Simulation summary

Calculations on Fe2PtNi [R-3m] with PBEsol yield an average Fermi velocity of 3.527 10⁵ m/s and a largest local magnetic moment (spin contribution) of 2.701 Bohr magnetons.
Calculations on intermetallic LiCo2Sn [Fm-3m, No. 225] with LDA yield an average Fermi velocity of 3.060 10⁵ m/s.
Calculations on BiSi3 (bismuth silicide) [Im-3m, No. 229] (under biaxial strain of +2% in the (001) plane, other dimensions fixed) with PBEsol (remark: doubtful) yield an average Fermi velocity of 8.826 10⁵ m/s.
Calculations on intermetallic InCu2 [P-3m1, No. 164] with r2SCAN (remark: doubtful) yield an average Fermi velocity of 10.42 10⁵ m/s.
Calculations on ZrTiSiGe [Pmm2, No. 25] with PBE (remark: doubtful) yield an average Fermi velocity of 3.722 10⁵ m/s.
With LDA (VWN), we obtain for intermetallic NiAg [P-6m2, No. 187] an average Fermi velocity of 3.045 10⁵ m/s and a largest local magnetic moment (spin contribution) of 0.200 Bohr magnetons.
Calculations on In2NSb [R3m, No. 160] with LDA (remark: doubtful) yield an average Fermi velocity of 5.171 10⁵ m/s.
Calculations on intermetallic FeCoPtNi [Pmmm, No. 47] ([010] axis strained uniaxially by +1%) with PBEsol (remark: doubtful) yield an average Fermi velocity of 3.441 10⁵ m/s.
With r2SCAN, we obtain for intermetallic Mg2AgPt [Fm-3m, No. 225] (at 8 gigapascals) (remark: doubtful) an average Fermi velocity of 11.16 10⁵ m/s.
Calculations on CrB-type calcium monosilicide [Cmcm, No. 63] (at 6 gigapascals) with PBE (remark: doubtful) yield an average Fermi velocity of 3.422 10⁵ m/s.
With WC, we obtain for alpha′-Ag3In [Pm-3m] (remark: doubtful) an average Fermi velocity of 12.49 10⁵ m/s.
Calculations on hafnium nitride [P6_3/mmc, No. 194] with PBE (remark: doubtful) yield an average Fermi velocity of 5.035 10⁵ m/s.
With PBE+D3(BJ), we obtain for Se [C2/m] an average Fermi velocity of 5.786 10⁵ m/s and an E − E(P3221) of 97.96 meV per atom.
With r2SCAN, we obtain for intermetallic TiVMnFe [P4mm, No. 99] an average Fermi velocity of 4.321 10⁵ m/s.
Calculations on InGa [R-3m] with PBE yield an average Fermi velocity of 13.98 10⁵ m/s.
With optB88-vdW, we obtain for intermetallic LiCdAuSn [F-43m, No. 216] (remark: doubtful) an average Fermi velocity of 10.03 10⁵ m/s.
Calculations on PdTeSe [P3m1, No. 156] (under biaxial strain of +3% in the (0001) plane, other dimensions fixed) with PBE (remark: doubtful) yield an average Fermi velocity of 5.719 10⁵ m/s.
Calculations on ZrN [P63/mmc] (-1.5% biaxial strain in the (11-20) plane, other dimensions held) with WC (remark: doubtful) yield an average Fermi velocity of 4.739 10⁵ m/s.
Calculations on fcc aluminum with PBE (remark: doubtful) yield an average Fermi velocity of 15.04 10⁵ m/s.
Calculations on intermetallic InPb3 [Fm-3m, No. 225] with LAK (remark: doubtful) yield an average Fermi velocity of 9.303 10⁵ m/s.
With revPBE, we obtain for PbCdSTe [Pmm2, No. 25] an average Fermi velocity of 5.821 10⁵ m/s.
Calculations on intermetallic CaPd [Pm-3m, No. 221] (with the lattice vectors of CaHg) with LDA (remark: doubtful) yield an average Fermi velocity of 6.505 10⁵ m/s.
With PBEsol, we obtain for magnesium plumbide [P-3m1, No. 164] (remark: doubtful) an average Fermi velocity of 10.01 10⁵ m/s.
With PBEsol, we obtain for TiZrN2 (titanium zirconium nitride) [P-6m2, No. 187] (remark: doubtful) an average Fermi velocity of 4.274 10⁵ m/s.